DFT results

We ran r2SCAN+rVV10 on Pt2S3 [R-3m] and found that its magnetic moment is 0.00 μB/atom.
We ran r²SCAN on Li3SnB5O10 [P-1, #2] and found that its magnetic moment is 0.00 μB/atom.
We ran r²SCAN on Ti6GaC4 [Pmmn, #59] and found that its magnetic moment is 0.00 μB/atom.
When AgCdAlTe3 [P-4] is calculated with r2SCAN+rVV10, the magnetic moment is 0.00 μB/atom.
When Lu3Co2Ga3 [Cmcm] is calculated with r2SCAN+rVV10, the magnetic moment is 0.00 μB/atom.
When Cu2SnBr6 [P21/c, #14] is calculated with r2SCAN+rVV10, the magnetic moment is 0.00 μB/atom.
When Sc3P2Te [P63/mmc, #194] is calculated with r²SCAN, the magnetic moment is 0.00 μB/atom.
When LaPdCuGa2 [P4/nmm] is calculated with GGA-PBEsol, the magnetic moment is 0.00 μB/atom.
When Zn8Sc15RhO32 [R-3m, #166] is calculated with HSE, the magnetic moment is 0.00 μB/atom.
We ran r2SCAN+rVV10 on CdGa4Sb4Se [R3m, #160] and found that its magnetic moment is 0.00 μB/atom.
We ran r²SCAN on HoCu11Si [C2/m] (remark: 4f moments left out) and found that its magnetic moment is 0.00 μB/atom.
We ran r²SCAN on Pt2MnSi [Pnma] and found that its magnetic moment is 1.07 μB/atom.
When Sc2Rh5SiB2 [P4/mbm, #127] is calculated with r²SCAN, the magnetic moment is 0.00 μB/atom.
We ran r2SCANh on LuBiO4 [P4212, #90] and found that its magnetic moment is 0.00 μB/atom.
When GaMo3Te3 [P63/m] is calculated with r2SCAN+rVV10, the magnetic moment is 0.00 μB/atom.
When zirconium diselenide [R-3m, #166] is calculated with r2SCAN+rVV10, the magnetic moment is 0.00 μB/atom.
When LiRh2Ge [Fm-3m, #225] is calculated with r²SCAN, the magnetic moment is 0.00 μB/atom.
When MgHf4N5 [I4/m, #87] is calculated with r2SCAN+rVV10, the magnetic moment is 0.00 μB/atom.
We ran r2SCAN+rVV10 on KNa2GdI6 [C2, #5] (remark: the magnetic order is undecided) and found that its magnetic moment is 0.70 μB/atom.
When CdI2-type tin diselenide is calculated with rev-vdW-DF2, the magnetic moment is 0.00 μB/atom.
We ran r2SCAN+rVV10 on LaI2F [P63/mmc] and found that its magnetic moment is 0.00 μB/atom.
We ran r²SCAN on NbNiSi [Pnma] and found that its magnetic moment is 0.00 μB/atom.
We ran GGA-PBEsol on hafnium tin carbide MAX phase and found that its magnetic moment is 0.00 μB/atom.
We ran r²SCAN on ZrTaP [Pnma, #62] and found that its magnetic moment is 0.00 μB/atom.
We ran r2SCAN+rVV10 on Ti3SnO8 [P2, #3] and found that its magnetic moment is 0.00 μB/atom.
We ran r2SCAN+rVV10 on Ni4Al [I4/m] and found that its magnetic moment is 0.30 μB/atom.
We ran r²SCAN on ordered Ge0.1Si2.9N4 [Pm, #6] and found that its magnetic moment is 0.00 μB/atom.
When 12R-Ba4ZrRu3O12 is calculated with r²SCAN (remark: the magnetic order is undecided), the magnetic moment is 0.00 μB/atom.
We ran r²SCAN on tantalum monoxide [Pm-3m, #221] and found that its magnetic moment is 0.00 μB/atom.
When Cu2HgGeTe3S [Cm, #8] is calculated with r²SCAN, the magnetic moment is 0.00 μB/atom.
We ran r²SCAN on LuBi2O4Br [P4/mmm, #123] and found that its magnetic moment is 0.00 μB/atom.
We ran r2SCANh on Y17Zr6TiO36 [P1] (remark: the magnetic order is undecided) and found that its magnetic moment is 0.02 μB/atom.